Calculated properties

AM05 gives a substitutional manganese impurity at the magnesium site (7-fold site) in Ba2Mg6Sn3 (P31m, No. 157) (1 out of 18) a density of states within about 0.4 eV of the Fermi energy of 0.398 states/eV per atom, a spin polarisation of the electronic states near the Fermi level of -3.81 %, a net spin magnetic moment per cell of 4.015 μ_B and a highest spin moment of any atom of 3.978 μ_B.